Computed values

Crystal & Space group & Method & Heat of formation [eV per atom] \\
\hline
Cu1 Ga1 Mg1 Y1 & F-43m, #216 & r²SCAN+D3(BJ) & -0.39 \\